Calculated properties

When an antimony dopant on a germanium site in Mn2Ge in #194 (substituted fraction x = 1/12) is calculated with GGA-PBEsol, the mean density of states in a window of roughly ±0.4 eV centred on E_F is 0.950 states/eV per atom, the degree of spin polarisation around E_F is -11.30 %, the net spin magnetization integrated over the cell is 48.71 Bohr magnetons and the largest on-site spin moment is 2.252 Bohr magnetons. When Ir substituting for Rh in RhNiCu2 in I-4m2 (1 in 8) is calculated with r²SCAN, the mean density of states in a window of roughly ±0.4 eV centred on E_F is 0.819 states/eV per atom, the degree of spin polarisation around E_F is -44.41 %, the net spin magnetization integrated over the cell is 11.46 Bohr magnetons and the largest on-site spin moment is 0.824 Bohr magnetons. We ran LDA on Ta3RhCo8 in #10 and found that its mean density of states in a window of roughly ±0.4 eV centred on E_F is 1.080 states/eV per atom. When WVS2Se2 in #1 is calculated with r2SCAN-L, the mean density of states in a window of roughly ±0.4 eV centred on E_F is 0.529 states/eV per atom. When a fluorine dopant on a boron site in W2B in #140 (substituted fraction x = 1/8) is calculated with r²SCAN, the mean density of states in a window of roughly ±0.4 eV centred on E_F is 0.569 states/eV per atom. We ran r2SCAN+D3(BJ) on ZrPt5As in #123 and found that its mean density of states in a window of roughly ±0.4 eV centred on E_F is 0.392 states/eV per atom. We ran GGA-PBEsol on Ni4CuAl3 in #123 and found that its mean density of states in a window of roughly ±0.4 eV centred on E_F is 0.482 states/eV per atom. When AuZnGe in F-43m is calculated with r2SCAN+rVV10, the mean density of states in a window of roughly ±0.4 eV centred on E_F is 0.262 states/eV per atom.